Computed values

## InGaZnO4 (amorphous, low density, 5.53 g/cm³), Zn atom (bonded to 4 O and 1 H; to 3 O without the defect; 1.74 Å from the defect) at an O vacancy holding two H (charge +2; as one H on metal and a hydroxyl; the missing O was bonded to 1 Ga and 2 Zn; nearest metals Ga at 2.1 Å, Zn at 2.2 Å, Zn at 2.5 Å, Zn at 3.3 Å and Ga at 3.9 Å)
r2SCAN results
remark: not checked against measurements; a learned potential made the glass; without the cell's charged background, about 0.2 eV higher per unit of positive charge; with the core hole its sign may differ
initial-state Zn 1s binding-energy shift (relative to its element's mean in the defect-free film): 0.42 eV
initial-state Zn 1s binding-energy shift (relative to the same atom without the defect): 0.35 eV